PbPt2Te3 (P-3m1)
functional: r2SCAN+rVV10
formation energy: -0.4 eV atom⁻¹